Computed values

Calculations on Al11PtSr (C2/m, monoclinic) with DFT-r2SCAN yield a DOS at E_F with SOC of 0.34 per eV per atom.
Calculations on C16H20S2Si2 (P21/c, monoclinic) with r2SCAN+rVV10 yield an energy above the convex hull of 228 meV per atom, a cohesive energy of 4.65 eV per atom and a volumetric mass density of 1.31 g/cc.
Calculations on CoGa2Zr6 (P-62m, hexagonal) with DFT-r2SCAN yield a relative change in magnetic moment per unit volumetric strain, (dM/M)/(dV/V) of 4.16 and a bulk modulus B of 112 GPa.
Calculations on Cl2F2Pu (Cmmm, orthorhombic) with r2SCAN+rVV10 yield a saturation magnetic polarisation J_s of 0.43 T.